{"formula": "hydroxylated α-Al2O3(0001), with 15.3 bridging OH per nm²", "case": "C atom (bonded to 3 H and C; one of 3 alike) of intact adsorbed AlEt3, coverage 0.73 per nm²", "xc": "HSE06 ΔSCF on r2SCAN+rVV10 geometries", "remark": "its lab check passed, but had no case like this", "BE(C 1s) relative to E_vac of the surface prior to adsorption (single-line experimental calibration) [eV]": 288.61}
{"formula": "O-terminated TiN(111) (1 ML of O on the sites of the next N layer, with H on one third of the O atoms)", "case": "N atom (in C5H9N2, which has no bond to the surface; bonded to 3 C; one of 2 alike) of reacted 1,3-dimethylimidazol-2-ylidene (turned into C5H9N2 (with H from the slab, with no bond to the surface)), coverage 1.08 per nm²", "xc": "RPBE ΔSCF on r2SCAN+rVV10 geometries", "remark": "its lab check passed, but had no case like this; an idealized termination; other products may be lower; the hole is probably overscreened in this small cell; a charge-transfer final state, so the main line may lie higher", "binding energy of the N 1s photoemission line (zero at the Fermi level, calibrated using one measured line) [eV]": 401.81, "N 1s binding energy shift relative to the substrate peak [eV]": 4.59}
{"formula": "InGaZnO4 with an amorphous structure", "case": "In atom (with a share of the trapped electrons; neighbours O at 2.15, 2.16, 2.27 and 2.43 Å; nearest metal Zn at 2.94 Å; 1.88 Å from the defect) at an O vacancy (charge 0; the missing O was bonded to 1 In and 2 Zn; nearest metals Zn at 1.9 Å, In at 1.9 Å, Zn at 2.3 Å, Ga at 2.8 Å and Ga at 3.0 Å)", "xc": "LAK ΔSCF on r2SCAN geometries", "remark": "not checked against measurements; a learned potential made the glass", "ΔEB(In 3d) with respect to the pristine-film In average [eV]": -0.49}
{"formula": "Ge-Si bond rupture by the OH⁻ anion in aqueous media for the native-oxide-capped SiGe cluster model Ge(OSiH3)(SiH3)2-SiH3", "case": "3 further explicit waters, etchant at 1 mol/L, associative path", "xc": "ωB97M-V/SMD//B3LYP-D4", "remark": "this method missed its lab check; no saddle was found, so a constrained structure stands in for it", "Gibbs free energy of TS2 (Ge–Si bond cleavage) relative to the separated reactants at 25 °C [kJ/mol]": 94.1}
{"formula": "NiSi2", "sg": "Fm-3m", "case": "free-standing 4.04 nm thick (111) film, 39 atomic layers, both faces Si-terminated and cut 0.78 Å above the next Ni layer, 300 K, current along [1-21]", "xc": "RPBE on rescaled r2SCAN geometries", "remark": "not checked against measurements", "ballistic Landauer conductance per unit width at μ − EF = -0.2 eV [G₀/nm]": 23.5, "ballistic Landauer conductance per unit width at μ − EF = -0.1 eV [G₀/nm]": 25.2, "ballistic Landauer conductance per unit width at μ − EF = +0.1 eV [G₀/nm]": 28.8, "ballistic Landauer conductance per unit width at μ − EF = +0.2 eV [G₀/nm]": 30.2}
{"formula": "the reaction AlH(CH3)2* + ScBr3* → AlH(CH3)2Br* + ScBr2* on Al/Sc-terminated Al3Sc(111)", "xc": "rev-vdW-DF2", "remark": "this method puts whole depositions too far uphill", "reaction energy at infinite separation of the adsorbed species [eV]": 0.85}
{"formula": "(101) surface of α-cristobalite SiO2 with 4.9 Q³ silanols/nm²", "case": "band of the wag of SiH2 bonded to two O (mixed with the Si-O stretch of OH bonded to Si; one mode per cell) at the reacting site after the step O-SiH2I* + H2O → O-SiH2(OH)* + HI (earlier: SiH2I2 binds at O-H and loses I as HI), 1.6 nm² cell", "xc": "PBEsol", "remark": "not checked against measurements; the product may have lower forms", "infrared intensity I⊥ (per cell, field perpendicular to the surface plane) [km/mol]": 0.3}
{"formula": "amorphous In-Ga-Zn oxide (In:Ga:Zn = 1:4:1)", "case": "O atom (bonded to 2 Ga and 1 Zn; 3.37 Å from the defect) at interstitial H (charge +1; as a hydroxyl; nearest metals In at 2.5 Å, In at 2.7 Å, Ga at 3.0 Å, In at 3.2 Å and In at 3.3 Å)", "xc": "LAK on r2SCAN geometries", "remark": "such values missed their lab check; a learned potential made the glass; the sign means little, as η is near 1", "NQCC C_Q for ¹⁷O [MHz]": 3.58}
{"formula": "4H-carborundum", "case": "C-site Sr (Sr_C), on the 2a site with 4 Si neighbours at a mean 1.89 Å", "xc": "r2SCAN", "r_min(Sr–Si), charge state q = +1 [Å]": 2.52, "distance of the Sr atom from the lattice site, charge +1 [Å]": 0.89, "r_min(Sr–C), charge state q = -1 [Å]": 2.52, "distance of the Sr atom from the lattice site, charge -1 [Å]": 0.88}
{"formula": "reaction Ru(dmbd)(CO)3* → Ru(dmbd)(CO)2* + CO* on Ru(0001) precovered with 7.5 H per nm²", "case": "1.59 nm² cell, dmbd: 2,3-dimethylbutadiene", "xc": "harmonic transition-state theory on rev-vdW-DF2", "remark": "this method missed its lab check on clean surfaces' barriers; a ligand is bound by another atom than usual; may be too fast, as any rise to the separated fragments isn't counted", "base-10 logarithm of the forward reaction rate constant in s⁻¹ at 200 °C": 11.2, "base-10 logarithm of the forward reaction rate constant in s⁻¹ at 300 °C": 11.7, "base-10 logarithm of the forward reaction rate constant in s⁻¹ at 400 °C": 12.0}
{"formula": "hydrogenated amorphous silicon carbonitride (SiCN:H) with 39% H (modelled as Si36N22C28H54)", "case": "reaction Si-H + CH3OH → Si-OCH3 + H2 of one molecule with one Si-H bond, at one 1.49 Å bond picked as typical, with the attacked Si bonded to 1 H, 2 N and 1 C, and the leaving H to 1 Si", "xc": "rev-vdW-DF2 on r2SCAN+rVV10 geometries", "remark": "not checked against measurements; the glass is a bond-switching model", "energy of the molecular precursor state relative to the gas-phase molecule plus the empty glass [eV]": -0.50}
{"formula": "gas-phase protolysis Pt(acac)2 + HCOOH → Pt(HCOO)(acac) + Hacac", "case": "Hacac: acetylacetone (enol), acac: acetylacetonate", "xc": "transition-state theory with Eckart tunneling on ωB97M-V//ωB97X-D3(BJ)", "remark": "this method missed its lab check on rates; part of the path wasn't followed, so the barrier may be higher", "log10 per-collision reaction probability (HPL, 100 °C)": -10.3, "log10 per-collision reaction probability (HPL, 200 °C)": -9.2, "log10 per-collision reaction probability (HPL, 300 °C)": -8.4, "log10 per-collision reaction probability (HPL, 400 °C)": -7.9}
{"formula": "W5Si3 (pentatungsten trisilicide)", "sg": "I4/mcm", "case": "vacancy on the W sublattice (V_W), the 4b W site", "xc": "r2SCAN + dilute-defect thermodynamics", "remark": "not checked against measurements", "low-T effective defect formation energy, E_f^eff, for the on-stoichiometry crystal [eV]": 0.51}
{"formula": "CoSi (cobalt monosilicide)", "sg": "P213", "case": "Si-site S (S_Si)", "xc": "RPBE", "remark": "not checked against measurements", "ΔEf relative to the most stable S site (Co-rich limit set by E_f = 0 for a native defect) [eV]": 0.00, "ΔEf relative to the most stable S site (Si-rich limit set by E_f = 0 for a native defect) [eV]": 0.00, "relative formation energy of S (most stable site = 0) at chemical potentials midway between the two limits [eV]": 0.00}
{"formula": "free-standing (111) slab of polar orthorhombic (Pca21) ZrO2 with 10 cation layers", "case": "polar axis c, with 1 × (F⁻ added on the positive face and O replaced by F on the negative face) per 46 Å² cell", "xc": "one-shot HSE06 on r2SCAN+rVV10 orbitals and geometries", "remark": "this method missed its lab check; the k-mesh can miss a band edge", "ionisation energy from the bulk band edge (polarisation's positive face) [eV]": 8.22, "E_vac − E_VBM(bulk) at the negative polar surface [eV]": 7.80}
{"formula": "bixbyite In2O3", "sg": "Ia-3", "case": "N on O's site, charge +3, 2 unpaired electrons, N relaxed off the site, no free-carrier scattering, 1e20 defects/cm³", "xc": "PBEsol (partly with r2SCAN force constants) + T-matrix and Boltzmann transport", "remark": "the same calculation in r2SCAN missed its lab check on dopants that give free carriers; leaves out scattering by the defect's spin or reorientation; rough, as an atom is too loosely held to be harmonic", "κ_lat at 300 K with the defects modeled as pure mass disorder [W/(m·K)]": 12.8}
{"formula": "BCl* + H* → HCl* + B* on Ir(111)", "xc": "rev-vdW-DF2", "remark": "not checked against measurements", "reaction energy at infinite separation of the adsorbed species [eV]": 1.80}
{"formula": "amorphous-phase La2Si2O7", "case": "reaction La-O + HF → La-F + H-O of one molecule with one La-O bond, at one 2.51 Å bond picked as typical, with the attacked La bonded to 7 O, and the leaving O to 1 Si and 2 La at angles of 97° and 136° to the bond", "xc": "r2SCAN+rVV10", "remark": "this method missed its lab check on reaction energies; a learned potential made the glass; other bonds change too; the search is unsure in glasses with a metal; the molecule falls apart with no barrier", "ΔGr (T = 25 °C, pi = 1 bar for every gas) [eV]": -0.35, "ΔGr (T = 400 °C, pi = 1 bar for every gas) [eV]": 0.23, "ΔGr (T = 900 °C, pi = 1 bar for every gas) [eV]": 0.98}
{"formula": "CH3CHCH2* ⟶ CH3CCH2* + H* at the Ni-terminated (100) facet of δ-phase Ni2Si (lattice constants b < a < c)", "xc": "r2SCAN+rVV10//rev-vdW-DF2", "remark": "the same calculation in rev-vdW-DF2 missed its lab check", "transition-state energy relative to the adsorbed reactant [eV]": 0.95, "apparent activation energy relative to the gas-phase reactant [eV]": -0.60}
{"formula": "gaseous GeH(OMe)", "case": "name: hydrido(methoxo)germanium", "xc": "ωB97M-V//ωB97X-D3(BJ)", "Ge 4p contribution to the hole orbital after ionisation without geometry relaxation [%]": 48, "H 1s contribution to the hole orbital after ionisation without geometry relaxation [%]": 24, "Ge 4s contribution to the hole orbital after ionisation without geometry relaxation [%]": 20, "r.m.s. radius of the orbital that loses an electron on vertical ionisation [Å]": 1.7}
{"formula": "single gas-phase pair of neutral C and As atoms", "case": "lowest electronic state found, classical scattering by the repulsive part of the potential, by centre-of-mass energy", "xc": "scalar-relativistic Hartree-Fock", "remark": "not checked against measurements", "momentum-transport cross section for collisions at 100 eV [Å²]": 2.33, "momentum-transport cross section for collisions at 300 eV [Å²]": 1.26, "momentum-transport cross section for collisions at 1000 eV [Å²]": 0.577, "momentum-transport cross section for collisions at 3000 eV [Å²]": 0.242}
{"formula": "HBr-mediated Hf–O bond scission in the HfO2 model cluster Hf(OH)3-OHf(OH)3 in water", "case": "3 further explicit waters, etchant at 1 mol/L, its parts already together, a path on which the metal first binds the new group", "xc": "PBE0-D3(BJ)/SMD//B3LYP-D4", "remark": "this method missed its lab check; includes the metal's uptake of water; the metal may hold too few waters; forms with a further bridge, which can be much lower, were left out", "relative Gibbs energy of the pre-reactive complex (25 °C, separated reactants as zero) [kJ/mol]": -87.7, "activation free energy from the separated reactants to the first transition state (Hf–Br bond formation) at 25 °C [kJ/mol]": -61.5, "ΔG(INT) relative to isolated reactants (bond unbroken, new metal-bound group other than H₂O, T = 25 °C) [kJ/mol]": -101.8, "Gibbs free energy of TS2 (Hf–O bond cleavage) relative to the separated reactants at 25 °C [kJ/mol]": -52.5, "G_rel of the product complex (25 °C, reference: infinitely separated reactants) [kJ/mol]": -71.6}
{"formula": "gas-phase reaction GaCl2(OH) → GaCl2 + OH", "xc": "a collision-limit estimate on PBE0-D3(BJ)", "remark": "not checked against measurements", "log₁₀ of the upper-bound high-pressure-limit rate coefficient in s⁻¹ at 200 °C": -26.1, "log₁₀ of the upper-bound high-pressure-limit rate coefficient in s⁻¹ at 300 °C": -18.5, "log₁₀ of the upper-bound high-pressure-limit rate coefficient in s⁻¹ at 400 °C": -13.1}
{"formula": "Sn on In's site with added H near the interface of amorphous HfO2 on amorphous In3GaZn2O8", "case": "1.5 Å into the amorphous In3GaZn2O8 from interface 1", "xc": "HSE06", "remark": "one site in one model; not checked against measurements", "reaction energy for defect passivation using H2 molecules as source or sink of atoms, Fermi level at the middle of the amorphous In3GaZn2O8 band gap (exothermic negative) [eV]": -1.74}
{"formula": "cleavage by OH⁻ in water of the Si–N bond of a corner SiF-NH unit in the silicon nitride cage cluster Si4(NH)6 with its remaining corners capped by H", "case": "3 further explicit waters, etchant at 1 mol/L, associative path", "xc": "r2SCAN-D4/SMD//B3LYP-D4", "remark": "this method missed its lab check", "relative Gibbs energy of the pre-reactive complex (25 °C, separated reactants as zero) [kJ/mol]": 26.2, "activation free energy from the separated reactants to the first transition state (Si–O bond formation) at 25 °C [kJ/mol]": 48.1, "G_rel of the 1st intermediate (adduct, T = 25 °C, referenced to separated reactants) [kJ/mol]": -14.2, "relative Gibbs energy of TS2 (hydrogen transfer, 25 °C, separated reactants as zero) [kJ/mol]": -6.1, "ΔG of the second intermediate vs. separated reactants (adduct, 25 °C) [kJ/mol]": -11.7, "Gibbs energy ΔG of the Si–N bond-breaking transition state TS3 at 25 °C referenced to infinitely separated reactants [kJ/mol]": -9.6}
{"formula": "an O vacancy near the interface of amorphous HfO2 on amorphous In2O3", "case": "0.5 Å into the amorphous In2O3 from interface 2, at a site bonded to 1 Hf + 2 In", "xc": "HSE06", "remark": "one site in one model; one charge is only metastable; the glass itself may hold the carrier; a nearby site is lower; a lower state of another sort isn't counted; not converged with the cell's size; a lower structure may be missing; this method missed its lab check", "(+2/0) charge transition level above the VBM of amorphous In2O3 [eV]": 2.82, "conduction band minimum of amorphous In2O3 minus the (+2/0) charge transition level [eV]": -0.79, "(+2/0) charge transition level above the VBM of amorphous HfO2 [eV]": 2.83, "conduction band minimum of amorphous HfO2 minus the (+2/0) charge transition level [eV]": 2.72}
{"formula": "abstraction reaction Al(CH3)2Cl + OH → Al(CH2)(CH3)Cl + H2O in the gas phase", "xc": "PBE0-D3(BJ)//ωB97X-D3(BJ)", "remark": "the same calculation in ωB97M-V missed its lab check on activation energies; the saddle lies below the separated products", "activation enthalpy at 298 K relative to the separated reactants on the doublet surface [kJ/mol]": -113.9}
{"formula": "C (carbon)", "sg": "Fd-3m", "case": "Al at a substitutional site (Al_C), in its lowest form at each charge", "xc": "HSE06", "(0/-) CTL above the VBM [eV]": 0.90, "rate of change with pressure of ET − EV for the (0/-1) level [meV/GPa]": 0, "d[EC − ε(0/-1)]/dP [meV/GPa]": 5}
{"formula": "gas-phase reaction Mo(O)Et4 → Mo(O)Et3 + Et", "xc": "ωB97M-V//PBE0-D3(BJ)", "reaction enthalpy for bond cleavage at 298 K [kJ/mol]": 127.8, "Gibbs free energy of reaction at 298 K and 1 bar [kJ/mol]": 59, "Gibbs free energy of reaction at 500 K and 1 bar [kJ/mol]": 14, "Gibbs free energy of reaction at 700 K and 1 bar [kJ/mol]": -30}
{"formula": "amorphous In-Ga-Zn oxide (In:Ga:Zn = 5:1:3)", "case": "O atom (bonded to 4 In; 3.23 Å from the defect) at interstitial H (charge +1; as a hydroxyl; nearest metals In at 2.5 Å, In at 2.7 Å, Zn at 2.8 Å, In at 2.9 Å and In at 3.0 Å)", "xc": "HSE06 on r2SCAN geometries", "remark": "such values missed their lab check; a learned potential made the glass", "NQCC C_Q for ¹⁷O [MHz]": -1.08}
{"formula": "reaction Co(CH3C(CH2)CH3)Cl* → CoCl* + CH3C(CH2)CH3* on Al/Co-terminated CoAl(110)", "xc": "harmonic transition-state theory on RPBE//rev-vdW-DF2", "remark": "the program warned about an electronic state; the saddle has no imaginary mode on a rigid slab", "log10 of the reverse rate coefficient in s⁻¹ per surface site at 300 °C, for unit coverages of the reacting species": 0.9}
{"formula": "wurtzite AlN with Ca on 25% of the cation sites and Si on 25% of the cation sites", "case": "stress-free, one quasi-random Al24Ca12Si12N48 cell, single domain", "xc": "r2SCAN", "remark": "not checked against measurements", "piezoelectric constant e31 [C/m²]": -0.55, "piezoelectric constant e15 [C/m²]": -0.21, "effective piezoelectric stress coefficient e31,f of a clamped film [C/m²]": -0.84}